Calculated properties

| formula | space group | system | method | remark | result |
|---|---|---|---|---|---|
| cyclo[CH₂CH₂CH₂CH₂CH₂](ads) → cyclo[CH₂CH₂CH₂CH₂CH](ads) + H(ads) over Al/Cu-terminated θ-CuAl₂(101) | - | - | RPBE//rev-vdW-DF2 | the reactant is unbound in this method, so this means little | activation barrier from the adsorbed reactant 1.69 eV |
| wurtzite AlN | #186 | pair made of Ti on the Al site and Zn on the Al site, charge +1, spin 1/2, about Cs symmetry, nucleus: Ti with 4 N at 1.89 to 1.93 Å, part of the defect, 4.95 Å from the atom with the most spin | r2SCAN on HSE06 geometries | - | net spin on the atom (in its Voronoi cell) 0.002 electrons |
| a free-standing (010) film of 6 cation layers cut from polar orthorhombic (Pca21) Hf0.5Zr0.5O2 | - | polar axis c, Hf and Zr in alternate planes, 2×1 cell, bare, doped with 2 N for O and 1 O vacancy per 53 Å² cell, dopants in the outermost cation layer | LDA on r2SCAN+rVV10 geometries | not checked against measurements | solution energy (taking up NH3 and giving off H2O) 2.592 eV per N; change on doping in the vacuum-level step (face near the dopants minus far face) -0.60 eV |
| H₂O₂* → 2 OH* on Mo(110) with 2.3 EtCp/nm² preadsorbed | - | A = 1.75 nm² | r2SCAN+rVV10//rev-vdW-DF2 | the same calculation in rev-vdW-DF2 missed its lab check on clean surfaces' barriers; any barrier to entering the layer is left out; no saddle, as the path falls straight to the products; the top lies below the separated reactants or products | energy of the proposed path's top relative to the gas-phase reactant -0.60 eV |
| added sulfur atom in amorphous TiSi | - | single supercell, most stable site, Ti neighbour distances 2.36, 2.39, 2.41, 2.43, 2.50 Å, ZPE-uncorrected | RPBE on rescaled r2SCAN geometries | not checked against measurements; a site's energy may be too low, if the glass itself settled; a most stable site has a host atom moved to another place, and a lower one may have been missed; a learned potential made the glass | solution energy at the most stable site (per atom, from triplet S2 gas) -1.67 eV |
| Sb_Ta in a-Ni₅₀Ta₅₀ | - | site-averaged | r²SCAN | not checked against measurements; a learned potential made the glass; only 2 sites gave a value; sites were chosen for an easy hop of the host's atom | binding energy to a neighbouring Ta vacancy (positive if they attract) 0.62 eV; barrier to hop into a neighbouring Ta vacancy 0.47 eV |
| gaseous SiMe2(OEt)2 | - | name: diethoxydimethylsilane | G0W0@ωB97X-D3(BJ)//ωB97X-D3(BJ) | - | binding energy of occupied level 13 (counted from the highest, with levels of like energy grouped) 16.3 eV; binding energy of occupied level 14 (counted from the highest, with levels of like energy grouped) 16.6 eV; binding energy of occupied level 15 (counted from the highest, with levels of like energy grouped) 17.5 eV |
| α-cristobalite SiO2(101) with 4.9 single silanols per nm² | - | adsorbed product of the step O-Ru(EtCp)* + O3 → O-Ru(EtCpO3)* (earlier: Ru(EtCp)(dmpd) binds at O-H and loses dmpd as Hdmpd; dmpd = 2,4-dimethylpentadienyl), coverage 0.61 per nm² | r2SCAN on r2SCAN+rVV10 geometries | the product may have lower forms | shift of the vacuum level by the adsorbate (relative to the adsorbate-free surface) -0.18 eV |
| C₂H₄ adsorption on the pristine TiN(111) slab with Ti termination | - | molecularly adsorbed at 1.08 per nm² | rev-vdW-DF2 | may include a change of the slab's magnetic state; at best metastable, as a reacted form is lower in r2SCAN+rVV10 | shortest bond from adsorbate C to surface Ti 2.17 Å |
| regular Al atom (as a self-trapping site) near the interface of amorphous Al2O3 on amorphous InGaZn4O7 | - | 2.2 Å into the amorphous Al2O3 from interface 2, at a site bonded to 4 O, Fermi level at the VBM of amorphous InGaZn4O7 | HISS | one site in one model; not checked against measurements | formation energy from the neutral site as built (charge 0) 0.00 eV |
| amorphous indium-zinc oxide (1:5 In:Zn) | - | O atom (bonded to 2 In and 2 Zn; 3.69 Å from the defect) at an O vacancy (charge 0; the missing O was bonded to 4 Zn; nearest metals Zn at 1.7 Å, Zn at 1.7 Å, Zn at 1.8 Å, Zn at 2.4 Å and Zn at 3.2 Å) | r²SCAN | such values missed their lab check; a learned potential made the glass | quadrupole coupling C_Q of ¹⁷O 2.71 MHz; field-gradient asymmetry η 0.15 |
| ferroelectric Pca2_1 HfO₂(111) film sandwiched between Ru(0001) electrodes under short-circuit conditions | - | 6 cation planes thick, hcp Ru strained to fit the film, abrupt single-domain model, polarization counted from cubic fluorite, with 1/2 N added for each outermost cation at its top interface, polarized away from the top interface | PBEsol with a finer k-mesh on r2SCAN+rVV10 geometries | not checked against measurements; includes any change in the interface's reconstruction | energy change from the stoichiometric interface (relative to N2 at 0 K, uncorrected) -0.55 eV per N added |
| SnF4(001) | - | reaction Sn(HCOO)* + F* + HCOOH(g) → Sn(HCOO)2* + HF(g) at a top Sn atom (originally bonded to 6 F), 1.65 nm² cell | ωB97M-V//r2SCAN+rVV10 | not checked against measurements | reaction energy of the ligand's uptake 0.04 eV |
| cubic InP | #216 | pair made of N on the P site and O on the P site, charge 0, spin 1/2, about Cs symmetry, nucleus: In with 4 P at 2.56 Å, 4.25 Å from the atom with the most spin, mean of 2 alike | HSE | the isotropic part lacks core polarization | isotropic ¹¹⁵In hyperfine coupling a 107 MHz; axial ¹¹⁵In hyperfine coupling b (A∥ = a + 2b) 5.68 MHz |
| HfO2 | Pca21 | Y on Hf's site next to interstitial H, charge +1, C1 symmetry, local vibrational mode: the highest of 2, mainly a stretch of O-H | r²SCAN | - | anharmonic fundamental wavenumber (along this mode alone) 3426 cm-1; anharmonic first-overtone wavenumber 6664 cm-1; anharmonic fundamental wavenumber (with D in place of H) 2527 cm-1; anharmonic H/D wavenumber ratio 1.356; anharmonic change of the wavenumber (from the harmonic one) -5.0 % |
| ABC-type ZrBr₄/SiHCl₃/H₂ thermal ALD process for ZrSi₂ on Si-terminated ZrSi₂(021) (axes c < a < b) | - | doses: 10 Pa for 2 s then 100 Pa for 10 s then 100 Pa for 10 s, with 5 s purges | a mean-field microkinetic model on r2SCAN+rVV10//rev-vdW-DF2 (worse than guessing on published processes) | this model missed its lab check; some by-products' volatility is assumed; saturation is unsure, as dense layers rebuild the surface; no growth of ZrSi2; that may be false, as this functional puts deposition too far uphill | net Si growth per cycle (100 °C) 0.0081 atoms/nm²; net Zr growth per cycle (100 °C) 0.00 atoms/nm²; net Si growth per cycle (400 °C) -0.15 atoms/nm²; net Zr growth per cycle (400 °C) -0.075 atoms/nm² |
| O vacancy with 2 added H atoms near the amorphous HfO₂/amorphous SiO₂ interface | - | 2.7 Å from interface 1 on the amorphous HfO₂ side | HSE | one site in one model; this method missed its lab check | isotropic Hf-177 hyperfine coupling of the atom with the most spin (charge state -1) 20.9 MHz |
| F_O in a-InGaZnO₄ (cooling rate 3 K/ps) | - | O site, defect-free cell: d(O–Ga) = 1.85 Å, d(O–Zn) = 1.96 Å, d(O–In) = 2.16, 2.38 Å | r²SCAN | a learned potential made the glass; not checked against measurements; one site in one model | Fermi level, counted upwards from the conduction band minimum, at which the ion takes two electrons and parts into a neutral O vacancy and a distant ion (charge +1) 0.48 eV |
| amorphous gallium-zinc oxide (1:2 Ga:Zn) | - | O atom (bonded to 2 Ga and 1 Zn; to 2 Ga and 2 Zn without the defect; 3.08 Å from the defect) at an O vacancy (charge +2; the missing O was bonded to 1 Ga and 2 Zn; nearest metals Ga at 1.9 Å, Zn at 2.6 Å, Zn at 3.0 Å, Ga at 3.0 Å and Zn at 3.6 Å) | r²SCAN | not checked against measurements; a learned potential made the glass; without the cell's charged background, about 0.2 eV higher per unit of positive charge; with the core hole its sign may differ | initial-state O 1s binding-energy shift (relative to its element's mean in the defect-free film) -0.74 eV; initial-state O 1s binding-energy shift (relative to the same atom without the defect) -0.47 eV |
| Al-terminated D023-ZrAl₃(110) covered by a NO adlayer | - | A = 1.47 nm² | rev-vdW-DF2 | the surface itself rearranges; at best metastable in rev-vdW-DF2 | work function (4.1 per nm²) 4.38 eV; work function (5.4 per nm²) 4.67 eV; work function (7.5 per nm²) 5.30 eV |
| NH₃ on Ir(211) in the presence of preadsorbed acac (1.6 ligands/nm²) | - | 1.82 nm² cell, acac: acetylacetonate | optB88-vdW//rev-vdW-DF2 | the same calculation in rev-vdW-DF2 missed its lab check on clean surfaces; the layer rearranges into a lower form than its reference; the search may have missed a lower arrangement of the layer; the clean surface's cell may differ in width | change in adsorption energy from the clean surface (positive if weaker) -0.02 eV |
| ZrC | Fm-3m | interstitial Rh | RPBE on r2SCAN geometries | not checked against measurements; it pushes an atom of C off its site | solution energy (against bulk Rh) 6.08 eV |
| an O vacancy in amorphous In-Ti oxide (In:Ti = 5:1) | - | mean over 7 sites with 3 In around the O site | HSE | a learned potential made the glass; not checked against measurements | lowest single-hop barrier (charge +2, the vacancy moves) 0.54 eV |
| I-substituted In₂O₃ (Ia-3, 2.08% of O atoms replaced, dopant density 9.5×10²⁰ cm⁻³) | - | periodically doped with neutral impurities, r2SCAN cell parameters from before doping, excluding SOC | r²SCAN | the same calculation in HSE06 missed its lab check | Fermi level above the valence band edge 2.901 eV; rise of the absorption edge 1.268 eV; optical effective mass of the electrons 0.393 m_e; unscreened plasma energy 1.83 eV |